Calculated properties

- one H2S molecule on free-standing pristine hexagonal bilayer SiO2: transition-state theory on RPBE-D3(0) on r2SCAN+rVV10 geometries (remark: not checked against measurements; rough, by a factor of ten or more; no tunnelling) log10 of the rate of crossing the barrier through the sheet in s⁻¹ (per opening, from the gas at 1 bar, 25 °C) -36.2, log10 of the rate of crossing the barrier through the sheet in s⁻¹ (per opening, from the gas at 1 bar, 400 °C) -13.7
- one Br atom on free-standing monolayer h-BN with a four-atom hole (one N and its three neighbours) whose 6 rim atoms are replaced by O: transition-state theory on rev-vdW-DF2 on r2SCAN+rVV10 geometries (remark: not checked against measurements; the atom probably desorbs more easily than it passes; rough, by a factor of ten or more; no tunnelling) log10 of the rate of crossing the barrier through the sheet in s⁻¹ (from where it lands, 25 °C) -17.2, log10 of the rate of crossing the barrier through the sheet in s⁻¹ (from where it lands, 400 °C) -1.4
- single CO2 molecule on freestanding monolayer h-BN with a pore formed by removing one N atom and its three neighbors and replacing the 6 edge atoms with O: transition-state theory on HSE06-D3(BJ) on r2SCAN+rVV10 geometries (remark: not checked against measurements; rough, by a factor of ten or more; no tunnelling) log10 of the rate of crossing the barrier through the sheet in s⁻¹ (per opening, from the gas at 1 bar, 25 °C) -3.8, log10 of the rate of crossing the barrier through the sheet in s⁻¹ (per opening, from the gas at 1 bar, 400 °C) 1.3
- single Br atom on freestanding graphene with one N-substituted nanopore (six-carbon ring removed, all 6 rim C atoms replaced): transition-state theory on rev-vdW-DF2 on r2SCAN+rVV10 geometries (remark: not checked against measurements; may not be converged; the atom probably desorbs more easily than it passes; rough, by a factor of ten or more; no tunnelling) log10 of the rate of crossing the barrier through the sheet in s⁻¹ (from where it lands, 25 °C) 3.1, log10 of the rate of crossing the barrier through the sheet in s⁻¹ (from where it lands, 400 °C) 8.1
- individual O atom on a suspended single-layer h-BN membrane with an isolated boron monovacancy: transition-state theory on RPBE-D3(0) on r2SCAN+rVV10 geometries (remark: not checked against measurements; a lower path may be missing; only between two bound sites, not for getting free; leaving the opening costs more; rough, by a factor of ten or more; no tunnelling) log10 of the rate of crossing the barrier through the sheet in s⁻¹ (from where it lands, 25 °C) 4.0, log10 of the rate of crossing the barrier through the sheet in s⁻¹ (from where it lands, 400 °C) 9.0
- single Ne atom on a pristine freestanding 1H-WS2 monolayer: transition-state theory on RPBE-D3(0) on r2SCAN+rVV10 geometries (remark: not checked against measurements; rough, by a factor of ten or more; no tunnelling) log10 of the rate of crossing the barrier through the sheet in s⁻¹ (per opening, from the gas at 1 bar, 25 °C) -153.8, log10 of the rate of crossing the barrier through the sheet in s⁻¹ (per opening, from the gas at 1 bar, 400 °C) -64.8
- F/h-BN (one atom on a pristine free-standing monolayer): transition-state theory on RPBE-D3(0) on r2SCAN+rVV10 geometries (remark: not checked against measurements; bonds of the sheet break open; the atom probably desorbs more easily than it passes; rough, by a factor of ten or more; no tunnelling) log10 of the rate of crossing the barrier through the sheet in s⁻¹ (from where it lands, 25 °C) -78.6, log10 of the rate of crossing the barrier through the sheet in s⁻¹ (from where it lands, 400 °C) -27.9
- one He atom on free-standing graphene with a Stone-Wales defect: transition-state theory on RPBE-D3(0) on r2SCAN+rVV10 geometries (remark: not checked against measurements; rough, by a factor of ten or more; no tunnelling) log10 of the rate of crossing the barrier through the sheet in s⁻¹ (per opening, from the gas at 1 bar, 25 °C) -88.8, log10 of the rate of crossing the barrier through the sheet in s⁻¹ (per opening, from the gas at 1 bar, 400 °C) -35.7
- single Kr atom on freestanding graphene with one N-substituted nanopore (six-carbon ring removed, all 6 rim C atoms replaced): transition-state theory on HSE06-D3(BJ) on r2SCAN+rVV10 geometries (remark: not checked against measurements; rough, by a factor of ten or more; no tunnelling) log10 of the rate of crossing the barrier through the sheet in s⁻¹ (per opening, from the gas at 1 bar, 25 °C) -13.1, log10 of the rate of crossing the barrier through the sheet in s⁻¹ (per opening, from the gas at 1 bar, 400 °C) -2.5
- free-standing 1H-WS2 monolayer with one top-face S monovacancy and a single Se atom on the sheet: transition-state theory on RPBE-D3(0) on r2SCAN+rVV10 geometries (remark: not checked against measurements; bonds of the sheet break open; the guest pulls one of the sheet's atoms from its place; the atom probably desorbs more easily than it passes; rough, by a factor of ten or more; no tunnelling) log10 of the rate of crossing the barrier through the sheet in s⁻¹ (from where it lands from above, 25 °C) -124.2, log10 of the rate of crossing the barrier through the sheet in s⁻¹ (from where it lands from above, 400 °C) -48.1
- one Ar atom on free-standing monolayer 1H-MoS2 with one Mo vacancy: transition-state theory on RPBE-D3(0) on r2SCAN+rVV10 geometries (remark: not checked against measurements; a lower site may be missing; rough, by a factor of ten or more; no tunnelling) log10 of the rate of crossing the barrier through the sheet in s⁻¹ (per opening, from the gas at 1 bar, 25 °C) -69.9, log10 of the rate of crossing the barrier through the sheet in s⁻¹ (per opening, from the gas at 1 bar, 400 °C) -27.6
- single argon atom on a perfect, unsupported hexagonal SiO2 double layer: transition-state theory on r2SCAN+rVV10 (remark: not checked against measurements; rough, by a factor of ten or more; no tunnelling) log10 of the rate of crossing the barrier through the sheet in s⁻¹ (per opening, from the gas at 1 bar, 25 °C) -12.5, log10 of the prefactor for crossing the barrier through the sheet in s⁻¹ (per opening, from the gas at 1 bar, 25 °C) 5.6, log10 of the rate of crossing the barrier through the sheet in s⁻¹ (per opening, from the gas at 1 bar, 400 °C) -2.2, log10 of the prefactor for crossing the barrier through the sheet in s⁻¹ (per opening, from the gas at 1 bar, 400 °C) 5.8